DFT results

| crystal | space group | system | theory | result |
|---|---|---|---|---|
| Cu$_{2}$AgNi | P2$_{1}$/m, No. 11 | - | MACE-MPA-0 (machine-learned potential) | lowest optical phonon at the zone centre (negative if imaginary) 61.68 cm⁻¹ |
| CoMn | Pm-3m | (110) surface, 7.9 Å film | DFT-PBEsol | net magnetic moment 1.94 μB/atom |